Simulation summary

Fe₂Ga₂As₂O₉ (Pbam, No. 55), temperature: 300, mass of: Ga, mass: 27.0 | Boltzmann equation in r2SCAN+U, with Ga's mass set to 27 | mean width of the phonons, as a share of their frequency, at 300 K by the Boltzmann equation in r2SCAN+U, with one element's mass changed 1.80 % | share of the lattice thermal conductivity that is tunnelling between modes at 300 K by the Boltzmann equation in r2SCAN+U, with one element's mass changed 8.00 % | share of the heat-carrying phonons' scattering that is by four-phonon collisions at 300 K by the Boltzmann equation in r2SCAN+U, with one element's mass changed 9.0 % | free path beyond which half of the heat is carried at 300 K by the Boltzmann equation in r2SCAN+U, with one element's mass changed 50.7 nm
CsNiO₂ (C2/m, No. 12), temperature: 300, mass of: Cs, mass: 23.0 | Boltzmann equation in r2SCAN+U, with Cs's mass set to 23 | mean width of the phonons, as a share of their frequency, at 300 K by the Boltzmann equation in r2SCAN+U, with one element's mass changed 4.01 % | share of the lattice thermal conductivity that is tunnelling between modes at 300 K by the Boltzmann equation in r2SCAN+U, with one element's mass changed 5.82 % | share of the heat-carrying phonons' scattering that is by four-phonon collisions at 300 K by the Boltzmann equation in r2SCAN+U, with one element's mass changed 21.0 % | free path beyond which half of the heat is carried at 300 K by the Boltzmann equation in r2SCAN+U, with one element's mass changed 6.3 nm
TaMoO₄ (I4₁md, No. 109), temperature: 300, mass of: Ta, mass: 69.7 | Boltzmann equation in r2SCAN+U, with Ta's mass set to 69.7 | mean width of the phonons, as a share of their frequency, at 300 K by the Boltzmann equation in r2SCAN+U, with one element's mass changed 1.26 % | share of the lattice thermal conductivity that is tunnelling between modes at 300 K by the Boltzmann equation in r2SCAN+U, with one element's mass changed 2.59 % | share of the heat-carrying phonons' scattering that is by four-phonon collisions at 300 K by the Boltzmann equation in r2SCAN+U, with one element's mass changed 3.9 % | free path beyond which half of the heat is carried at 300 K by the Boltzmann equation in r2SCAN+U, with one element's mass changed 68.3 nm
Ta₂VO₆ (P4₂/mnm, No. 136), temperature: 300, grain: 50, mass of: Ta, mass: 51.0 | Boltzmann equation in r2SCAN+U, with Ta's mass set to 51 | mean width of the phonons, as a share of their frequency, at 300 K by the Boltzmann equation in r2SCAN+U, with one element's mass changed 2.56 % | share of the lattice thermal conductivity that is tunnelling between modes at 300 K by the Boltzmann equation in r2SCAN+U, with one element's mass changed 6.77 % | share of the heat-carrying phonons' scattering that is by four-phonon collisions at 300 K by the Boltzmann equation in r2SCAN+U, with one element's mass changed 8.4 % | free path beyond which half of the heat is carried at 300 K by the Boltzmann equation in r2SCAN+U, with one element's mass changed 33.8 nm
CaCuPt₂O₆ (Cmmm, No. 65), temperature: 300, mass of: Ca, mass: 137.3 | Boltzmann equation in r2SCAN+U, with Ca's mass set to 137.3 | mean width of the phonons, as a share of their frequency, at 300 K by the Boltzmann equation in r2SCAN+U, with one element's mass changed 0.60 % | share of the lattice thermal conductivity that is tunnelling between modes at 300 K by the Boltzmann equation in r2SCAN+U, with one element's mass changed 1.00 % | share of the heat-carrying phonons' scattering that is by four-phonon collisions at 300 K by the Boltzmann equation in r2SCAN+U, with one element's mass changed 7.0 % | free path beyond which half of the heat is carried at 300 K by the Boltzmann equation in r2SCAN+U, with one element's mass changed 143.0 nm
MgNiO₂ (R-3m, No. 166), temperature: 300, grain: 20, mass of: Mg, mass: 58.7 | Boltzmann equation in r2SCAN+U, with Mg's mass set to 58.7 | mean width of the phonons, as a share of their frequency, at 300 K by the Boltzmann equation in r2SCAN+U, with one element's mass changed 1.68 % | share of the lattice thermal conductivity that is tunnelling between modes at 300 K by the Boltzmann equation in r2SCAN+U, with one element's mass changed 0.99 % | share of the heat-carrying phonons' scattering that is by four-phonon collisions at 300 K by the Boltzmann equation in r2SCAN+U, with one element's mass changed 5.6 % | free path beyond which half of the heat is carried at 300 K by the Boltzmann equation in r2SCAN+U, with one element's mass changed 75.0 nm
FeAl(BO3)2 (R-3), temperature: 300, grain: 20, mass of: Al, mass: 55.9 | Boltzmann equation in r2SCAN+U, with Al's mass set to 55.9 | mean width of the phonons, as a share of their frequency, at 300 K by the Boltzmann equation in r2SCAN+U, with one element's mass changed 0.90 % | share of the lattice thermal conductivity that is tunnelling between modes at 300 K by the Boltzmann equation in r2SCAN+U, with one element's mass changed 2.00 % | share of the heat-carrying phonons' scattering that is by four-phonon collisions at 300 K by the Boltzmann equation in r2SCAN+U, with one element's mass changed 3.0 % | free path beyond which half of the heat is carried at 300 K by the Boltzmann equation in r2SCAN+U, with one element's mass changed 41.4 nm
tetragonal perovskite PbVO₃, temperature: 300, mass of: Pb, mass: 40.0 | Boltzmann equation in r2SCAN+U, with Pb's mass set to 40 | mean width of the phonons, as a share of their frequency, at 300 K by the Boltzmann equation in r2SCAN+U, with one element's mass changed 1.58 % | share of the lattice thermal conductivity that is tunnelling between modes at 300 K by the Boltzmann equation in r2SCAN+U, with one element's mass changed 1.50 % | share of the heat-carrying phonons' scattering that is by four-phonon collisions at 300 K by the Boltzmann equation in r2SCAN+U, with one element's mass changed 6.4 % | free path beyond which half of the heat is carried at 300 K by the Boltzmann equation in r2SCAN+U, with one element's mass changed 37.7 nm